Calculated properties

amorphous phase of In-Ga-Zn-O with 4:1:1 cation stoichiometry, O atom (bonded to 2 In and 2 Zn; to 2 In and 1 Zn without the defect; 3.62 Å from the defect) at an O vacancy with one H 4.2 Å away (charge -1; as H on metal; the missing O was bonded to 1 In and 2 Ga; the metals nearest to the vacant site are Zn at 1.7 Å, In at 1.8 Å, In at 2.3 Å, In at 2.4 Å and Ga at 3.5 Å) | r2SCAN (remark: such values missed their lab check; a learned potential made the glass; metals trap two of the electrons, and in HSE06 such forms are almost never as stable as charge +1) | quadrupole coupling C_Q of ¹⁷O: 3.95 MHz | field-gradient asymmetry η: 0.38
amorphous phase of In-Ga-Zn-O with 2:1:3 cation stoichiometry, O atom (bonded to 3 In and 1 Zn; 3.96 Å from the defect) at interstitial H (charge +1; as a hydroxyl; nearest metals Zn at 2.4 Å, In at 2.5 Å, Zn at 2.7 Å, In at 2.7 Å and Ga at 3.0 Å) | LAK on r2SCAN geometries (remark: such values missed their lab check; a learned potential made the glass; includes a lasting rearrangement of the glass; the sign means little, as η is near 1) | quadrupole coupling C_Q of ¹⁷O: 2.29 MHz
4H-SiC [P6$_{3}$mc, No. 186], interstitial Ir atom, 4H polytype, charge +2, spin 1/2, about Cs symmetry, nucleus: Si with 4 C at 1.77 to 2.05 Å and 1 Ir at 2.20 Å, 2.2 Å from the atom with the most spin, mean of 2 alike | r2SCAN on HSE06 geometries (remark: this charge is never the stable one; sensitive to the k-mesh) | net spin on the atom (in its Voronoi cell): 0.034 electrons
hydroxylated α-Al$_{2}$O$_{3}$(0001) surface with 15.3 bridging OH groups per nm², band of the Al-O stretch of OH bonded to two Al and Mo (mixed with the Al-O stretch of O bonded to two Al and Mo; one mode per cell) at the reacting site after the step O-H* + O-MoF5* → (O)2MoF4* + HF (earlier: MoF6 binds at O-H and loses F as HF), simulation cell of 1.4 nm² | PBEsol (remark: the product may have lower forms) | mean length of the stretching bonds: 1.844 Å
monoclinic ZrO$_{2}$, O-site F adjacent to Zr-site Ga, charge +1, spin 1/2, on the O site with 3 Zr at a mean 2.09 Å, about C1 symmetry, nucleus: O with 1 Ga at 1.90 Å and 2 Zr at 2.10 to 2.15 Å, 2.67 Å from the atom with the most spin | HSE06 (remark: a lower, rearranged state exists) | net p spin on the atom (in its PAW sphere): 0.027 electrons
the aqueous reaction H2O + Si(OH)3(SiH2SiH3) → Si(OH)4 + Si2H6, undissociated molecules at 1 mol/L in pure water, no explicit solvent | r2SCAN-D4/SMD//B3LYP-D4 (remark: checked against only a few measurements) | Gibbs energy of reaction at 25 °C: -121.6 kJ/mol
silicon-rich amorphous SiN:H containing 13 at.% hydrogen (modeled as Si$_{52}$N$_{56}$H$_{16}$), reaction Si-Si + NH3 → Si-NH2 + H-Si of one molecule with one Si-Si bond, one 2.37 Å Si–Si bond chosen for a low-energy product, attacked Si bonded to 3 N and 1 Si, leaving Si bonded to 3 N and 1 Si at 98°, 98° and 117° to the bond | PBE0-D3(BJ) on r2SCAN+rVV10 geometries (remark: the glass is a bond-switching model) | calculated gap of the cell at Γ (before the molecule comes): 3.99 eV | calculated gap of the cell at Γ (with the molecule beside it, before it reacts): 3.89 eV | calculated gap of the cell at Γ (at the transition state): 3.37 eV | calculated gap of the cell at Γ (in the product): 3.99 eV
cubic Sc2O3 [Ia-3], K on Sc's site, on the 8a site with 6 O neighbours at a mean 2.12 Å | HSE06 | highest stable charge: 2 e | lowest stable charge: -2 e
O vacancy close to the o-Hf$_{0.5}$Zr$_{0.5}$O$_{2}$(100)/a-Al$_{2}$O$_{3}$ heterointerface, 0.1 Å into the orthorhombic Hf0.5Zr0.5O2 from interface 2, at a site bonded to 1 Al + 1 Hf + 1 Zr | HSE06 (remark: one site in one model) | net spin moment (charge state +1): 1 μB | shortest distance across the vacancy, Al-Hf (charge state +1): 3.28 Å | largest Hirshfeld spin of one atom, on Zr (charge state +1): 0.27 μB
a-Ga-Zn-O (cation ratio Ga:Zn = 1:2), Ga atom (bonded to 4 O; 3.10 Å from the defect) at an O vacancy (charge +2; the missing O was bonded to 1 Ga and 2 Zn; nearest metals Zn at 1.8 Å, Ga at 1.9 Å, Zn at 2.2 Å, Ga at 3.1 Å and Zn at 3.4 Å) | HSE06 on r2SCAN geometries (remark: such values missed their lab check; a learned potential made the glass; includes a lasting rearrangement of the glass; the sign means little, as η is near 1) | quadrupole coupling C_Q of ⁷¹Ga: 16.0 MHz
a-Ga-Zn-O (cation ratio Ga:Zn = 5:1), O atom (bonded to 2 Ga and 2 Zn; to 2 Ga and 1 Zn without the defect; 3.17 Å from the defect) at an O vacancy with one H 3.9 Å away (charge +1; as H on metal; the missing O was bonded to 3 Ga; the metals nearest to the vacant site are Ga at 1.8 Å, Ga at 2.1 Å, Ga at 2.4 Å, Ga at 2.9 Å and Ga at 3.2 Å) | HSE06 on r2SCAN geometries (remark: such values missed their lab check; a learned potential made the glass) | quadrupole coupling C_Q of ¹⁷O: 3.82 MHz
Ta [Im-3m, No. 229], interstitial Br atom, p(HBr) = p(H$_{2}$) = 1 bar, assuming no compound formation | PBEsol on rescaled r2SCAN geometries (remark: not checked against measurements) | log10 of the solubility in Br atoms per host atom (100 °C): -64.6 | log10 of the solubility in Br atoms per host atom (400 °C): -38.1 | log10 of the solubility in Br atoms per host atom (800 °C): -25.7
gas-phase dissociative attachment (e + PH$_{2}$(NiPr$_{2}$) → NiPr$_{2}$⁻ + PH$_{2}$) | PBE0-D3(BJ)//ωB97X-D3(BJ) (remark: not checked against measurements) | thermochemical threshold energy at 0 K: 1.98 eV
a-SiO$_{2}$ slab carrying 1.4 free OH per nm² of surface, etch step (*O)2Si(OH)2 + H2O(g) → (*O)Si(OH)3 + *OH (H2O breaking the Si-O back bond; once the site has reacted with 1 H2O), four-coordinate Si site, Si-O = 1.61/1.63/1.63/1.64 Å in the initial state, 1.61 Å bond dissociates, 1.45 nm² periodic cell | RPBE//r2SCAN+rVV10 (remark: not checked against measurements; one patch of a glass that a learned potential made; one site of one small amorphous model; the surface is metastable, as it has a lower form) | adsorption energy before reaction (negative if bound): -0.14 eV | reaction energy (from the separated reactants to the product): 0.24 eV | reaction energy (from the separated reactants to the product, at the best site found): -0.28 eV
amorphous-phase In$_{2}$O$_{3}$, reaction In-O + H2 → In-H + H-O of one molecule with one In-O bond, one site picked for a low TS, d(In–O) = 2.13 Å, CN(attacked In) = 5 O, CN(leaving O) = 4 In, ∠In–O–In = 102°, 112°, 141° to the bond | PBE0-D3(BJ) on r2SCAN+rVV10 geometries (remark: a learned potential made the glass) | calculated gap of the cell at Γ (before the molecule comes): 2.91 eV | calculated gap of the cell at Γ (with the molecule beside it, before it reacts): 2.83 eV
a-In-Ga-O (cation ratio In:Ga = 1:2), Ga atom (bonded to 5 O; 2.64 Å from the defect) at an O vacancy holding two H (charge +2; as one H on metal and a hydroxyl; the missing O was bonded to 3 Ga; nearest metals Ga at 1.8 Å, Ga at 2.3 Å, Ga at 2.7 Å, Ga at 3.0 Å and Ga at 3.0 Å) | HSE06 on r2SCAN geometries (remark: such values missed their lab check; a learned potential made the glass; the sign means little, as η is near 1) | quadrupole coupling C_Q of ⁷¹Ga: 8.7 MHz
gas-phase dissociative electron attachment e⁻ + SiF2(OSiMe3) → SiF(OSiMe3)⁻ + F | CCSD(T)//ωB97X-D3(BJ) (remark: not checked against measurements) | thermochemical threshold energy at 0 K: 4.50 eV
outward H diffusion at RhAl(110) (Al/Rh termination), adsorbed hydrogen at 10.6 atoms per nm² (8 per cell), only the most loosely bound atom below the surface, moving from its most favorable site between 2.15 and 4.3 Å deep to the most favorable one at most 2.15 Å deep | RPBE on rescaled rev-vdW-DF2 geometries (remark: not checked against measurements; not the effective barrier, as the route passes a lower minimum that would trap the atom) | energy of the saddle point relative to the starting site (without zero-point energy): 0.20 eV
W [Pm-3n], Au on W's site, the lowest of the inequivalent sites | r2SCAN | Bader charge of Au: -1.35 e | magnetic moment of Au: 0 μB | relaxation volume: -0.5 Å³ | shortest Au-W distance: 2.84 Å
bare RuAl(110), ordered monolayer of the amine C18H39N (R-NH2 → RNH2*, R = octadecyl) | optB88-vdW on rev-vdW-DF2 geometries (remark: this kind of calculation missed its lab check; r2SCAN+rVV10's magnetism here may be an artefact) | packing density with the lowest energy per molecule (out of 3.19, 3.99 and 5.32): 3.19 molecules/nm²
the reaction Al(iPr-amd)(CH3)* → Al(CH3)* + iPr-amd* on Al/Cu-terminated θ-CuAl2(101), iPr-amd: N,N'-diisopropylacetamidinate | harmonic transition-state theory on rev-vdW-DF2 (remark: this method missed its lab check on barriers; the surface itself rearranges) | log10 of the forward rate constant in s⁻¹ (200 °C): -1.7 | log10 of the forward rate constant in s⁻¹ (300 °C): 0.7 | log10 of the forward rate constant in s⁻¹ (400 °C): 2.4 | log10 of the backward rate constant in s⁻¹ (300 °C, per site at unit coverages): 2.7
Ga$_{2}$O$_{3}$ with an amorphous structure, O atom (bonded to 3 Ga; 3.02 Å from the defect) at interstitial H (charge -1; as H on metal; nearest metals Ga at 1.6 Å, Ga at 1.8 Å, Ga at 3.3 Å, Ga at 3.3 Å and Ga at 3.4 Å) | r2SCAN (remark: not checked against measurements; a learned potential made the glass; usually not the lowest form at this charge; without the cell's charged background, about 0.2 eV higher per unit of positive charge; with the core hole its sign may differ) | initial-state O 1s binding-energy shift (relative to its element's mean in the defect-free film): -0.01 eV | initial-state O 1s binding-energy shift (relative to the same atom without the defect): 0.07 eV
ferroelectric orthorhombic HfO$_{2}$, O-site F adjacent to O-site F, charge -1, spin 1/2, on the O site with 3 Hf at a mean 2.10 Å and the O site with 4 Hf at a mean 2.18 Å, about C1 symmetry, nucleus: Hf with 5 O at 2.10 to 2.21 Å and 2 F at 2.12 to 2.20 Å, 3.44 Å from the atom with the most spin | DD-PBE0 on HSE06 geometries (remark: this charge is never the stable one; the electron may be partly the host's own) | net spin on the atom (in its Voronoi cell): 0.171 electrons
gas-phase oxygen transfer Ru(cymene) + N2O → RuO(cymene) + N2, cymene: p-cymene | transition-state theory with Eckart tunneling on PW6B95-D3(BJ)//ωB97X-D3(BJ) (ωB97X-V for some structures) (remark: the same calculation in ωB97M-V missed its lab check on rates; needs a change of spin, so may be far slower; overstated, as the saddle lies below the reactants; a far lower saddle may exist) | log10 of the rate constant in cm³ molecule⁻¹ s⁻¹ (100 °C, triplet path, high-pressure limit): -12.0 | log10 of the rate constant in cm³ molecule⁻¹ s⁻¹ (200 °C, triplet path, high-pressure limit): -12.5 | log10 of the rate constant in cm³ molecule⁻¹ s⁻¹ (300 °C, triplet path, high-pressure limit): -12.8 | log10 of the rate constant in cm³ molecule⁻¹ s⁻¹ (400 °C, triplet path, high-pressure limit): -13.1